Calculated properties

S substituting for Ni at the coincidence interface of Si-terminated NiSi2(111) with Ti-terminated TiN(111) (substituting on the most compressed Ni site, one solute atom per 0.88 nm², matched at 7:12 surface cells, rotated by 10.9°, TiN strained by -2.8% and -2.8%) was studied in r2SCAN (remark: not checked against measurements; an idealized interface, with no sites tried inside the TiN; the solute relaxes over 1 Å off that site), where its energy change on moving the solute from a substitutional site in bulk NiSi<sub>2</sub> to the segregation site equals -2.03 eV.
Cu on the Si site at the Σ11 (113)[1-10] symmetric tilt grain boundary in fluorite NiSi<sub>2</sub> (solute concentration at the boundary of 1 atom/0.72 nm²) was studied in PBEsol (remark: not checked against measurements; the solute relaxes over 1 Å off that site), where its minimum segregation energy over all sites, relative to a substitutional site in bulk NiSi<sub>2</sub> (negative if bound) equals 0.18 eV.